Computed values

When orthorhombic Ca$_{3}$La$_{3}$Tl$_{2}$N$_{2}$ (space group Cmmm) is calculated with DFT (PBE), the mass per unit volume is 6.27 g/cc, the energy above the lowest-energy combination of other phases is -20 meV/atom, the E$_{coh}$ per atom is 4.07 eV/atom and the total DOS at the Fermi energy is 0.59 per eV per atom.
We ran r²SCAN+D4 on rhombohedral BiTeF (space group R$\bar{3}$m) and found that its mass per unit volume is 7.34 g/cc and its energy above the lowest-energy combination of other phases is 75 meV/atom.
We ran r²SCAN+rVV10 on vacancy-ordered double perovskite cesium hexaiodotitanate and found that its mass per unit volume is 4.78 g/cc, its energy above the lowest-energy combination of other phases is -60 meV/atom and its E$_{coh}$ per atom is 3.00 eV/atom.
When monoclinic Ni$_{11}$P$_{2}$ (space group C2/m) is calculated with DFT (PBE), the mass per unit volume is 8.23 g/cc, the energy above the lowest-energy combination of other phases is 33 meV/atom, the E$_{coh}$ per atom is 4.80 eV/atom and the total DOS at the Fermi energy is 0.93 per eV per atom.
We ran DFT (r2SCAN) on hexagonal Eu$_{3}$Pt$_{3}$SiP$_{2}$ (space group P$\bar{6}$m2) and found that its mass per unit volume is 9.88 g/cc, its energy above the lowest-energy combination of other phases is 33 meV/atom, its E$_{coh}$ per atom is 5.14 eV/atom and its total DOS at the Fermi energy is 0.80 per eV per atom.
When tetragonal Mg$_{3}$Sc$_{2}$Si$_{3}$O$_{12}$ (space group I$\bar{4}$2d) is calculated with DFT (r2SCAN), the mass per unit volume is 3.41 g/cc, the energy above the lowest-energy combination of other phases is 39 meV/atom and the E$_{coh}$ per atom is 6.30 eV/atom.
When monoclinic Na$_{3}$CuFe$_{2}$O$_{6}$ (space group C2/m) is calculated with r²SCAN+U, the mass per unit volume is 4.39 g/cc, the energy above the lowest-energy combination of other phases is 53 meV/atom and the total DOS at the Fermi energy is 0.28 per eV per atom.
When orthorhombic U$_{4}$As$_{3}$N$_{4}$ (space group Amm2) is calculated with DFT (r2SCAN), the mass per unit volume is 10.61 g/cc, the energy above the lowest-energy combination of other phases is -22 meV/atom, the E$_{coh}$ per atom is 5.96 eV/atom and the total DOS at the Fermi energy is 0.51 per eV per atom.
We ran r²SCAN+rVV10 on wurtzite ZnTe (space group P63mc) and found that its mass per unit volume is 5.70 g/cc, its energy above the lowest-energy combination of other phases is 6 meV/atom and its E$_{coh}$ per atom is 2.62 eV/atom. In experiments on ZnTe (F-43m), the cohesive energy is 107 kcal/mol. In experiments on ZnTe (cubic, F-43m), the density is 5.72 g/cm³ (298 K).
We ran r²SCAN+rVV10 on CaMn2N2 (space group P-3m1) and found that its mass per unit volume is 4.74 g/cc and its E$_{coh}$ per atom is 4.53 eV/atom.
When tetragonal Ba$_{2}$CuIrO$_{6}$ (space group I4/mmm) is calculated with DFT (r2SCAN), the mass per unit volume is 7.84 g/cc and the E$_{coh}$ per atom is 5.01 eV/atom.
We ran DFT (r2SCAN) on rhombohedral V$_{2}$SCl$_{2}$ (space group R3m) and found that its mass per unit volume is 3.45 g/cc, its energy above the lowest-energy combination of other phases is 3 meV/atom and its E$_{coh}$ per atom is 4.53 eV/atom.
When tetragonal LuFe$_{8}$Co$_{4}$ (space group I4/mmm) is calculated with DFT (PBE), the mass per unit volume is 8.68 g/cc, the energy above the lowest-energy combination of other phases is 26 meV/atom, the E$_{coh}$ per atom is 4.96 eV/atom and the total DOS at the Fermi energy is 0.88 per eV per atom.
When rhombohedral MnHf(BO$_{3}$)$_{2}$ (space group R$\bar{3}$) is calculated with r²SCAN+U, the mass per unit volume is 5.65 g/cc and the energy above the lowest-energy combination of other phases is -1 meV/atom.
When defect chalcopyrite HgGa$_{2}$Te$_{4}$ (space group I$\bar{4}$) is calculated with DFT (r2SCAN), the mass per unit volume is 6.17 g/cc, the energy above the lowest-energy combination of other phases is -22 meV/atom and the E$_{coh}$ per atom is 2.55 eV/atom. As measured, it has a density of 6.42 g/cm³ (direct experimental density, not x-ray).
We ran DFT (PBEsol) on tetragonal Li$_{2}$PtH$_{4}$ (space group P4/mmm) and found that its mass per unit volume is 5.57 g/cc and its total DOS at the Fermi energy is 0.06 per eV per atom.
We ran DFT (r2SCAN) on CaRhPdB2 (space group F222) and found that its mass per unit volume is 6.08 g/cc, its E$_{coh}$ per atom is 5.31 eV/atom and its total DOS at the Fermi energy is 0.26 per eV per atom.
We ran r²SCAN+rVV10 on CaBiO2I (space group Cmcm) and found that its mass per unit volume is 6.39 g/cc, its energy above the lowest-energy combination of other phases is -73 meV/atom and its E$_{coh}$ per atom is 4.43 eV/atom.
We ran DFT (r2SCAN) on hexagonal SrMnAs (space group P6$_{3}$/mmc) and found that its mass per unit volume is 4.80 g/cc, its energy above the lowest-energy combination of other phases is 259 meV/atom, its E$_{coh}$ per atom is 3.36 eV/atom and its total DOS at the Fermi energy is 0.14 per eV per atom.
We ran DFT (r2SCAN) on monoclinic FeRuF$_{8}$ (space group C2/m) and found that its mass per unit volume is 3.30 g/cc, its energy above the lowest-energy combination of other phases is 7 meV/atom and its E$_{coh}$ per atom is 4.00 eV/atom.
When orthorhombic MgBeF$_{4}$ (space group Pmn2$_{1}$) is calculated with DFT (PBE), the mass per unit volume is 2.84 g/cc, the energy above the lowest-energy combination of other phases is 52 meV/atom and the E$_{coh}$ per atom is 4.98 eV/atom.
When Mg2(BH4)3H (space group R32) is calculated with DFT (PBE), the mass per unit volume is 0.55 g/cc, the energy above the lowest-energy combination of other phases is 9 meV/atom and the E$_{coh}$ per atom is 3.06 eV/atom.
We ran DFT (PBE) on EuZnSi (space group P63/mmc) and found that its mass per unit volume is 6.18 g/cc, its energy above the lowest-energy combination of other phases is -43 meV/atom, its E$_{coh}$ per atom is 3.06 eV/atom and its total DOS at the Fermi energy is 0.73 per eV per atom.
When hexagonal KTaTe$_{3}$ (space group P6$_{3}$/mmc) is calculated with DFT (r2SCAN), the mass per unit volume is 5.78 g/cc, the E$_{coh}$ per atom is 3.79 eV/atom and the total DOS at the Fermi energy is 0.37 per eV per atom.
We ran DFT (r2SCAN) on zinc-blende CrN and found that its mass per unit volume is 5.18 g/cc, its energy above the lowest-energy combination of other phases is 194 meV/atom, its E$_{coh}$ per atom is 4.81 eV/atom and its total DOS at the Fermi energy is 0.31 per eV per atom. As measured, CrN (cubic, Fm-3m) has a density of 6.14 g/cm³ (theoretical density). As measured, CrN (rock-salt, Fm-3m) has a cohesive energy of 5.15 eV per atom.
We ran DFT (PBE) on tetragonal PrCuOSe (space group P4/nmm) and found that its mass per unit volume is 6.85 g/cc and its energy above the lowest-energy combination of other phases is -3 meV/atom.
We ran DFT (r2SCAN) on tetragonal Sr$_{5}$Au$_{2}$O$_{8}$ (space group I4/mmm) and found that its mass per unit volume is 7.06 g/cc, its energy above the lowest-energy combination of other phases is -32 meV/atom and its E$_{coh}$ per atom is 4.77 eV/atom.
We ran r²SCAN+rVV10 on rhombohedral MgVO$_{3}$ (space group R$\bar{3}$) and found that its mass per unit volume is 4.13 g/cc, its energy above the lowest-energy combination of other phases is 13 meV/atom and its E$_{coh}$ per atom is 5.90 eV/atom.
We ran optB86b-vdW on monoclinic PdCl$_{2}$ (space group C2/c) and found that its mass per unit volume is 4.22 g/cc. As measured, PdCl2 (orthorhombic, Pnnm) has a density of 4 g/cm³ (291 K).
We ran DFT (PBEsol) on orthorhombic ZrSi (space group Pnma) and found that its mass per unit volume is 5.74 g/cc and its total DOS at the Fermi energy is 0.29 per eV per atom. In experiments on ZrSi (B27 orthorhombic, Pnma), the density is 5.56 g/cm³.
When hexagonal NaHF$_{2}$ (space group P6$_{3}$/mmc) is calculated with optB86b-vdW, the mass per unit volume is 1.83 g/cc and the energy above the lowest-energy combination of other phases is 261 meV/atom. When NaHF2 (R-3m) is measured, the density is 2.14 g/cm³.
We ran DFT (r2SCAN) on LiBeN (space group P21/c) and found that its mass per unit volume is 2.10 g/cc, its energy above the lowest-energy combination of other phases is 46 meV/atom and its E$_{coh}$ per atom is 4.34 eV/atom.